{"formula": "Ru3FeZr4", "sg": "P4/mmm", "xc": "r2SCAN meta-GGA", "orbital-resolved DOS at E_F for Zr 4d (eV⁻¹ per Zr atom)": 0.29, "orbital-resolved DOS at E_F for Fe 3d (eV⁻¹ per Fe atom)": 0.35, "orbital-resolved DOS at E_F for Ru 4d (eV⁻¹ per Ru atom)": 0.22}